At the hybrid DFT (HSE06) level, Sr2Cu4SnGe3 (P-4m2) shows a theoretical band gap of 0.0 eV.
At the DFT (r2SCAN) level, Ba2PuNbO6 (C2/m) shows a nearest neighbours (Nb–O) of 2.01 Å, a nearest neighbours (Pu–O) of 2.30 Å and a nearest neighbours (Ba–O) of 2.72 Å.